DFT results

1. Li2ZnSnSe4 [Pc], Zn on Sn's site: r2SCAN with HSE06 band edges (remark: further charges may be stable) transition level above valence band (+2/0) 0.31 eV, transition level below conduction band (+2/0) 2.26 eV, transition level above valence band (-1/-2) 1.47 eV, transition level below conduction band (-1/-2) 1.10 eV
2. K₂AgSb [Cmcm, no. 63], O(Sb): r2SCAN+rVV10 with HSE06 band edges (remark: further charges may be stable) transition level above valence band (+1/-1) 1.08 eV, transition level below conduction band (+1/-1) 0.62 eV